wurtzite ZnO (space group P63mc), Sr on Zn's site, neutral / hybrid DFT (HSE06) / smallest eigenvalue of the on-site force-constant matrix of Sr: 10.8 eV/Å² / intermediate principal value of the onsite force-constant tensor Φii of the strontium atom: 12.8 eV/Å² / maximum principal value of the onsite force-constant tensor Φii of the strontium atom: 12.8 eV/Å²